Simulation summary

According to rev-vdW-DF2, SiH3OC(CH3)(CHC(CH3)(O))(a) fragmentation to acac(a) + SiH3(a) on (011)-oriented, Si-terminated RhSi (MnP type, axes chosen so that b < a < c) (acac: acetylacetonate) (remark: not checked against measurements; a lower, chelated state may have been missed) has a surface reaction energy ΔE, each adsorbate in its own cell of -0.74 eV.
According to rev-vdW-DF2, MoOCl4 adsorbed on Si-terminated Mo5Si3(110) has a Mo-O bond length of the adsorbed species of 2.04 Å.
According to r2SCAN+rVV10, Si(110), with one H on each top Si atom, after replacing 9.6 H per nm² by F (1.25 nm² cell) (remark: this method missed its lab check on level shifts) has an energy of the highest occupied electronic state in the slab's upper half, with the vacuum level at zero of -6.45 eV and a local LUMO energy in the slab's upper half (vacuum level as zero) of -5.30 eV.
At the PBE0-D3(BJ) level, the gas-phase reaction SiH2Me2 → SiHMe + CH4 (remark: the same calculation in ωB97M-V missed its lab check) shows a ΔH‡_298K for a single step of 297.1 kJ mol⁻¹ and a ΔS^‡ for one step at 298 K, 1 bar of 17 J/(mol K).